{"compound": "orthorhombic TiMoAl2(010) surface", "space_group": "Imm2", "system": "6.3 Å slab", "method": "mBEEF", "remark": "doubtful: it includes the strain energy of another functional's geometry", "surface energy [J/m2]": 1.95}
{"compound": "monoclinic BaBiO3", "space_group": "C2/m", "system": "point defect Ti_Bi (site 2 of 2), 1 out of 6", "method": "hybrid DFT (HSE06)", "remark": "doubtful: it includes the strain energy of another functional's geometry", "substitution energy [eV]": -6.15}
{"compound": "tetragonal MgHf4Zr5", "space_group": "P4/mmm", "method": "MACE-MPA-0 (machine-learned potential)", "elastic constant C44 [GPa]": 52.83, "Poisson's ratio (Hill average)": 0.329, "longitudinal speed of sound in a polycrystal [km/s]": 3.695, "transverse speed of sound in a polycrystal [km/s]": 1.864, "elastic Debye temperature [K]": 219.5}
{"compound": "Ta4Mo", "system": "(001)-oriented slab, ~8 Å thick ({100} of the parent cubic lattice), outermost Ta replaced by V", "method": "rVV10", "work function [eV]": 3.88}